DFT results

LAK on r2SCAN geometries run on a-InGaZnO4 obtained at a quenching rate of 270 K ps⁻¹, O atom (bonded to 2 In and 2 Zn at 1.90 to 2.28 Å) (the higher in coupling of 2 such), pristine, quenched model 6 (remark: such values missed their lab check; a learned potential made the glass) finished: ¹⁷O quadrupole coupling constant (C_Q) = 1.29 MHz